First-principles data

A Rb-for-K substitution in KNaTiF6 [F-43m] (substitution level 1/4) was studied in GGA-PBE, where its substitution energy equals 0.00 eV.
Within r2SCAN+D3(BJ), the point defect N(S) (site 1 of 2) in trigonal Mo4S2Se5Te [P3m1, No. 156] (1 out of 6) is found to have a substitution energy of 1.98 eV.
Within GGA-PBE, the point defect Sn(Ga) in monoclinic InGaAl2N4 [Pm, No. 6] (1 out of 4) (remark: doubtful: it includes the strain energy of another functional's geometry) is found to have a substitution energy of 2.63 eV.
Within GGA-PBE, the point defect Mo(Nb) in tetragonal HfTaNbC3 [I4mm, No. 107] (1 out of 5) is found to have a substitution energy of 1.43 eV.
C substituting for P in pyrite-type SiP2 [Pa-3] (1 in 16) was studied in PET-OMat-S (machine-learned potential), where its substitution energy equals 1.88 eV.
Within GGA-PBEsol, the point defect Ge(Al) (6-fold site) in monoclinic GaAlO3 [Cm, No. 8] (1 out of 6) is found to have a substitution energy of 5.33 eV.
I substituting for Cl in H6AlO4Cl [C2/c] (1 in 4) was studied in RPBE (remark: doubtful: it includes the strain energy of another functional's geometry), where its substitution energy equals 1.06 eV.
Within GGA-PBEsol, Cu substituting for Pt (site 3 of 4) in Pt4GeSi3 [Pm] (1 in 16) is found to have a substitution energy of 1.24 eV.
The point defect O(N) (next to 3 Nb and 3 Zr) in hexagonal HfZr2NbN4 [P-6m2, No. 187] (1 out of 16) was studied in GGA-PBE (remark: doubtful: it includes the strain energy of another functional's geometry), where its substitution energy equals -1.18 eV.
The point defect Li(Mg) (site 2 of 2) in rhombohedral Mg2Zn3S5 [R3m, No. 160] (1 out of 8) was studied in SevenNet-0 (machine-learned potential), where its substitution energy equals 1.03 eV.
Within SevenNet-0 (machine-learned potential), the point defect Au(Mn) in L12 MnPt3 [Pm-3m, No. 221] (1 out of 8) is found to have a substitution energy of 1.64 eV.
Within PW91, Sb substituting for Ge in B20 RuGe [P213] (1 in 16) (remark: doubtful: it includes the strain energy of another functional's geometry) is found to have a substitution energy of 1.01 eV.
Al substituting for Ni in LaNiBN [P4/nmm] (1 in 8) was studied in DFT-LDA, where its substitution energy equals 0.89 eV.
The point defect B(Si) (site 3 of 4) in rhombohedral GeSi4 [R-3m, No. 166] (1 out of 32) was studied in MACE-MPA-0 (machine-learned potential), where its substitution energy equals 0.93 eV.
Within DFT-LDA, the point defect Fe(Nb) in trigonal NbWS3Se [P3m1, No. 156] (1 out of 4) (remark: doubtful: it includes the strain energy of another functional's geometry) is found to have a substitution energy of 1.19 eV.
The point defect P(C) (site 6 of 6) in trigonal TiSiC2 [P3m1, No. 156] (1 out of 24) was studied in DFT-LDA (remark: doubtful: it includes the strain energy of another functional's geometry), where its substitution energy equals 0.91 eV.
The point defect P(Ge) (site 4 of 4) in orthorhombic SiGe7 [Cmm2, No. 35] (biaxial ε_∥ = -1% on (110), doping level 1/28) was studied in GGA-PBEsol, where its substitution energy equals 0.45 eV.
Hg substituting for In in In2S3 [R-3c] (1 in 12) was studied in GGA-PBEsol, where its substitution energy equals 2.34 eV.
The point defect As(Ge) in orthorhombic GeSi7 [Amm2, No. 38] (1 out of 4) was studied in DFT-LDA (remark: doubtful: it includes the strain energy of another functional's geometry), where its substitution energy equals 0.27 eV.
Se substituting for Cl in Sr2CrO4Cl [Pbcm] (1 in 4) was studied in GGA-PBEsol, where its substitution energy equals 2.26 eV.
Within GGA-PBE, the point defect Bi(Ge) in phenacite-type Ge3N4 (1 out of 12) (remark: doubtful) is found to have a substitution energy of 4.23 eV.
Within MACE-MPA-0 (machine-learned potential), the point defect Mg(Bi) (next to 2 S and 4 Te) in triclinic Bi4Sb2STe8 [P-1, No. 2] (1 out of 8) (remark: doubtful: it includes the strain energy of another functional's geometry) is found to have a substitution energy of -1.07 eV.
The point defect Sb(Te) (site 2 of 3) in trigonal Cd5HgS3Te3 [P3m1, No. 156] (1 out of 9) was studied in PET-OMat-S (machine-learned potential), where its substitution energy equals 1.44 eV.
The point defect I(S) (site 2 of 3) in trigonal Cd4Zn2S3Se3 [P3m1, No. 156] (1 out of 9) was studied in GGA-PBEsol, where its substitution energy equals 1.27 eV.
Within GGA-PBE, the point defect Y(Sr) in tetragonal SrPd2Ge2 [I4/mmm, No. 139] (1 out of 5) is found to have a substitution energy of -0.26 eV.
Al substituting for Sn (site 2 of 2) in Sn2Si3Ge5 [Cm] (1 in 6) was studied in DFT-LDA (remark: doubtful: it includes the strain energy of another functional's geometry), where its substitution energy equals -0.17 eV.
The point defect Hg(Ga) in hexagonal Cu6GaSn [P-6m2, No. 187] (1 out of 6) was studied in r²SCAN, where its substitution energy equals 0.67 eV.
The point defect Ti(Nb) in L21 NbRu2Al (1 out of 8) was studied in DFT-LDA (remark: doubtful: it includes the strain energy of another functional's geometry), where its substitution energy equals -0.78 eV.
Within GGA-PBE, Mn substituting for Cu (site 1 of 2) in Cu2InGaS4 [I-4] (1 in 8) is found to have a substitution energy of 0.64 eV.
Ga substituting for Si in WSiGe [Cmmm] (1 in 12) was studied in DFT-LDA, where its substitution energy equals 0.33 eV.
The point defect Zn(In) in tetragonal TlInSe2 (1 out of 8) was studied in SevenNet-l3i5 (machine-learned potential), where its substitution energy equals 0.41 eV.
Within GGA-PBEsol, the point defect F(O) (next to 4 Be) in orthorhombic Be3CuO4 [Amm2, No. 38] (1 out of 16) (remark: doubtful: it includes the strain energy of another functional's geometry) is found to have a substitution energy of -1.18 eV.